Task: estimate the LC-ωPBE-D3(BJ)/SMD//B3LYP-D4 result for In-O bond breaking by Cl⁻(aq) in In2O3 modeled as an In(OH)2(H2O)-OIn(OH)2(H2O) cluster (3 further explicit waters, etchant at 1 mol/L, a path on which the metal first binds the new group) (remark: this method missed its lab check; the metal has fewer neighbors than in many solids, so may react far more easily than its film; the metal may hold too few waters; ωB97M-V's barriers on metals are below measured ones; forms with a further bridge, which can be much lower, were left out).
Answer: Gibbs free energy of activation ΔG‡ at 25 °C for the greatest climb from the reactants or any previously reached minimum 40.6 kJ mol⁻¹ and log₁₀(k_TST/s⁻¹) per bond (25 °C, [etchant] = 1 M) 5.7

Q: What does r2SCAN give for substitutional copper on the gallium site in cubic GaP (charge -2)?
A: The Cu self-force constant (same in all directions) is 6.8 eV/Å².

Task: estimate the r2SCAN+rVV10 result for a shorted capacitor of wurtzite GaN (0001) between Si-ended NiSi2(111) electrodes (8 cation planes thick, fluorite-type NiSi2 strained to fit the film, abrupt single-domain model, at the interface that the polarization points away from) (remark: not checked against measurements).
Answer: areal number density of film N to electrode Si contacts 8.6 per nm², minimum N(film)–Si(electrode) interatomic distance d_min 1.83 angstrom, average N(film)–Si(electrode) bond length 1.83 angstrom, areal number density of film N to electrode Ni contacts 2.9 per nm², minimum N(film)–Ni(electrode) interatomic distance d_min 2.08 angstrom and average N(film)–Ni(electrode) bond length 2.08 angstrom

Task: estimate the scalar-relativistic CCSD(T) result for an isolated pair of neutral Sc and Cs atoms (lowest electronic state found, relative to the separate atoms) (remark: not checked against measurements).
Answer: E_int at R = 0.9 Å 282.1 eV, E_int at R = 1 Å 193.9 eV, E_int at R = 1.1 Å 131.9 eV, E_int at R = 1.2 Å 90.99 eV, E_int at R = 1.3 Å 64.82 eV and E_int at R = 1.4 Å 46.45 eV

Task: estimate the PBEsol result for sphalerite-structure GaN:Yb (8.33 at.% of cations) (stress-free, one quasi-random Ga44Yb4N48 cell) (remark: not checked against measurements).
Answer: lattice constant a 4.550 angstrom

Q: What does r2SCAN+rVV10//rev-vdW-DF2 give for the reaction MoNI* + H* → MoN* + HI* on Mo/N-terminated β-Mo2N(001) (remark: this method puts whole depositions too far uphill)?
A: The ΔrE for separately adsorbed species is 2.71 eV.

Q: What does scalar-relativistic LDA give for an isolated pair of neutral Si and Pt atoms (lowest electronic state found, relative to the separate atoms) (remark: not checked against measurements; lacks spin-orbit coupling, which matters here)?
A: The E_int at R = 0.9 Å is 191.0 eV, the E_int at R = 1 Å is 117.1 eV, the E_int at R = 1.1 Å is 70.94 eV, the E_int at R = 1.2 Å is 41.79 eV, the E_int at R = 1.3 Å is 23.22 eV and the E_int at R = 1.4 Å is 11.41 eV.

Task: estimate the harmonic transition-state theory on optB88-vdW//rev-vdW-DF2 result for the surface reaction Ta(C2H5)(CH3)3Cl_ads + H_ads → Ta(CH3)3Cl_ads + C2H6_ads on Al-terminated Al3Ta(110) (remark: the same calculation in rev-vdW-DF2 missed its lab check on barriers; a lower minimum lies just before the saddle; only an estimate, as no saddle converged).
Answer: log10 of the forward rate constant in site⁻¹ s⁻¹ at 200 °C and unit coverages 7.4, log10 of the forward rate constant in site⁻¹ s⁻¹ at 300 °C and unit coverages 8.5 and log10 of the forward rate constant in site⁻¹ s⁻¹ at 400 °C and unit coverages 9.3